Calculated properties

Task: estimate the r2SCAN result for an O atom (bonded to 1 In, 2 Ga and 1 Zn; 2.93 Å from the defect) at an O vacancy holding one H (charge -1; as H on metal; the missing O was bonded to 3 In; nearest metals In at 1.9 Å, In at 1.9 Å, In at 2.0 Å, Zn at 2.9 Å and Ga at 3.5 Å) in amorphous InGaZnO₄ quenched at 3 K/ps (remark: not checked against measurements; a learned potential made the glass; metals trap two of the electrons, and in HSE06 such forms are almost never as stable as charge +1; includes a lasting rearrangement of the glass; without the cell's charged background, about 0.2 eV higher per unit of positive charge; with the core hole its sign may differ).
Answer: O 1s XPS binding energy shift (initial-state approximation) referenced to the mean of all O sites in the defect-free film 0.14 eV and initial-state oxygen 1s core-electron binding energy minus that of the same atom without the defect 0.06 eV

Q: What does r2SCAN give for an O atom (bonded to 2 In and 2 Zn; 3.07 Å from the defect) at interstitial H (charge -1; as H on metal; nearest metals In at 1.8 Å, In at 2.2 Å, Zn at 2.4 Å, In at 2.5 Å and In at 3.1 Å) in amorphous 4:2:3 indium-gallium-zinc oxide (remark: not checked against measurements; a learned potential made the glass; usually not the lowest form at this charge; without the cell's charged background, about 0.2 eV higher per unit of positive charge; with the core hole its sign may differ)?
A: The O 1s XPS binding energy shift (initial-state approximation) referenced to the mean of all O sites in the defect-free film is 0.19 eV and the initial-state oxygen 1s core-electron binding energy minus that of the same atom without the defect is -0.08 eV.

Q: What does r2SCAN give for an O atom (neighbours Ga at 1.83 Å (which has 4 O), Ga at 1.91 Å (5 O), Ga at 1.93 Å (6 O)) in amorphous Ga₂O₃ (melt-quench model no. 2, without defects) (remark: not checked against measurements; a learned potential made the glass)?
A: The O 1s XPS binding energy shift (initial-state approximation) referenced to the mean of all O sites in the defect-free film is 0.01 eV.

Task: estimate the r2SCAN result for an O atom (bonded to 1 In, 1 Ga and 2 Zn; 3.23 Å from the defect) at an O vacancy (charge +2; the missing O was bonded to 1 In, 1 Ga and 2 Zn; nearest metals Zn at 2.4 Å, Zn at 2.4 Å, Ga at 2.6 Å, Zn at 3.3 Å and Ga at 3.4 Å) in amorphous 1:1:2 indium-gallium-zinc oxide (remark: not checked against measurements; a learned potential made the glass; includes a lasting rearrangement of the glass; without the cell's charged background, about 0.2 eV higher per unit of positive charge; with the core hole its sign may differ).
Answer: O 1s XPS binding energy shift (initial-state approximation) referenced to the mean of all O sites in the defect-free film -0.07 eV and initial-state oxygen 1s core-electron binding energy minus that of the same atom without the defect -0.20 eV